First-principles data

According to r2SCAN, Ru on CdZnTe2(001) has an interfacial energy σ of 1.46 J/m^2.
According to r2SCAN, a NiGe/ZnS(110) Schottky junction has an interfacial energy σ of 1.38 J/m^2.
According to r2SCAN with HSE06 band edges, the Lu/a-HfO2 interface (remark: a learned potential made the glass; doubtful) has a hole injection barrier of 4.514 eV.
At the r2SCAN+rVV10 with HSE06 band edges level, R-3m RbDyO2(0001)/R3m InSe(0001) (remark: 4f levels left out) shows a VBO (RbDyO2 − InSe) of 0.78 eV and a CBO (RbDyO2 − InSe) of 4.69 eV.
According to r2SCAN+rVV10 with dielectric-dependent hybrid r2SCAN band edges, F-43m GaSb(100)/I-42d ZnSnAs2(100), lattice match 3 (remark: not checked against measurements) has a VBO (GaSb − ZnSnAs2) of 0.33 eV and a CBO (GaSb − ZnSnAs2) of 0.27 eV.
At the r2SCAN+rVV10 level, Fm-3m Ir(111) on a Fm-3m SrTe(100) substrate shows a shortest film–substrate distance of 2.74 Å and an interfacial dipole shift of 2.55 eV.
According to r2SCAN with HSE06 band edges, a Ru/α-Ga2O3(11-20) Schottky junction (remark: this method failed its lab check) has an electron injection barrier of 1.00 eV and a hole injection barrier of 3.63 eV.
According to r2SCAN+rVV10, Fm-3m SrF2(111) on monolayer ZrS2 (remark: an idealized interface; this method failed its lab check) has a clamped-ion inverse interface capacitance of 9.1 m²/F and a ΔEOT (frozen ions) of 3.1 Å.
According to r2SCAN, a TaB2/InAlAs2(001) Schottky junction has an interfacial energy σ of 1.37 J/m^2.
According to r2SCAN, the crystalline Mo3WC4/a-HfSiO4 interface, with 4.5 O/nm² at the interface (remark: a learned potential made the glass) has a metal work function after separation from the dielectric of 5.413 eV.
At the r2SCAN+rVV10 with HSE06 band edges level, R-3m BaSiF6(10-10) on P42/nmc HgI2(001) shows a VBO (BaSiF6 − HgI2) of -4.16 eV and a CBO (BaSiF6 − HgI2) of 4.39 eV.
According to dielectric-dependent PBE0, amorphous Si0.7Y0.3O1.85 on InGaAs2 (remark: a learned potential made the glass; this method failed its lab check) has a calculated E_g,ins of 7.812 eV.
According to r2SCAN+rVV10, Fm-3m Ag(111) on an I-42d SiO2(101) substrate has a shortest film–substrate distance of 2.27 Å.
According to r2SCAN with HSE06 band edges, an Ir2Si/GaN(0001) Schottky junction (remark: this method failed its lab check) has an electron injection barrier of 0.71 eV and a hole injection barrier of 2.44 eV.
According to r2SCAN+rVV10, Pbcn Mo2C(010) on a P4_2/mnm TiO2(101) substrate has a shortest film–substrate distance of 2.07 Å and an interfacial dipole shift of -0.68 eV.
According to r2SCAN+rVV10 with HSE06 band edges, Cmc21 Si2N2O(110) on F-43m ZnS(110) has a VBO (Si2N2O − ZnS) of -0.37 eV and a CBO (Si2N2O − ZnS) of 2.88 eV.
At the r2SCAN+rVV10 level, Pa-3 CoS2(100) on a Pmc2_1 AlInN2(100) [wurtzite (11-20)] substrate shows a shortest film–substrate distance of 2.12 Å and an interfacial dipole shift of 0.29 eV.
At the r2SCAN+rVV10 level, the Au(110)–monolayer ZrNCl interface shows an unrelaxed work of separation W_sep of 0.379 J/m^2, a vertical separation d_z at the interface of 2.864 Å, a contact work function of 5.026 eV and a change in vacuum level upon adsorption of the 2D material of -0.268 eV.
At the r2SCAN with HSE06 band edges level, a RhSb/AlGaN2(0001) Schottky junction (remark: this method failed its lab check) shows an electron injection barrier of 1.10 eV and a hole injection barrier of 3.09 eV.
According to r2SCAN with hybrid band edges, the a-Ga0.9Si0.1O1.55/monolayer MoS2 heterojunction (remark: a learned potential made the glass; this method failed its lab check) has a conduction band offset (CBO, barrier for electrons) of 0.382 eV and a valence band offset (VBO, barrier for holes) of 2.694 eV.
At the r2SCAN+rVV10 level, Pm-3n Mo3Ge(110) on P-4m2 InGaSb2(112) [zincblende (110)] shows a shortest film–substrate distance of 2.64 Å and an interfacial dipole shift of -0.37 eV.
At the r2SCAN+rVV10 level, Pm-3n V3Si(100) on a Pm-3m Ni3Si(100) substrate shows a separation work of 5.62 J/m^2, a shortest film–substrate distance of 2.26 Å and a work function of V3Si minus that of Ni3Si of -0.58 eV.
According to r2SCAN+rVV10, P6/mmm YCu5(0001) on Pnnm RuP2(010) has a shortest film–substrate distance of 2.29 Å and an interfacial dipole shift of -1.07 eV.
According to r2SCAN+rVV10 with dielectric-dependent hybrid r2SCAN band edges, F-43m BAs(111)A/F-43m BeS(111)B, lattice match 2 (remark: not checked against measurements) has a VBO (BAs − BeS) of 3.28 eV and a CBO (BAs − BeS) of 0.33 eV.
At the r2SCAN with HSE06 band edges level, an Yb/α-Ga2O3(11-20) Schottky junction (remark: this method failed its lab check) shows an electron injection barrier of -0.08 eV and a hole injection barrier of 4.71 eV.
According to r2SCAN, Cu on β-Ga2O3(010) has an interfacial energy σ of 2.19 J/m^2.
At the r2SCAN with HSE06 band edges level, an Er5Si3/Si(100) Schottky junction, with B segregated at the interface (remark: this method failed its lab check; 4f levels left out) shows an electron injection barrier of 0.29 eV and a hole injection barrier of 0.83 eV.
At the r2SCAN level, a MoPt2Si3/SiGe(110) Schottky junction shows an interfacial energy σ of 0.72 J/m^2.
At the r2SCAN+rVV10 level, P6_3/mmc La(0001) on a P-4m2 HgCdTe2(112) [zincblende (110)] substrate (remark: this method failed a lab check: work of separation) shows a separation work of 1.81 J/m^2.
At the r2SCAN+rVV10 with HSE06 band edges level, monolayer WSi2N4 on Pt(100) (remark: this method failed a lab check: a barrier's change between two contacts, against spectra) shows an electron injection barrier of 1.88 eV and a hole injection barrier of 0.814 eV.
At the r2SCAN+rVV10 with dielectric-dependent hybrid r2SCAN band edges level, F-43m CdSe(100) on F-43m AlSb(100), fit 2 (remark: this method missed its lab check) shows a CBO (CdSe − AlSb) of -0.90 eV.
According to r2SCAN+rVV10 with HSE06 band edges, P-4m2 InGaSb2(100) [zincblende (110)]/Fm-3m Rb2O(100) has a VBO (InGaSb2 − Rb2O) of 0.21 eV and a CBO (InGaSb2 − Rb2O) of -2.42 eV.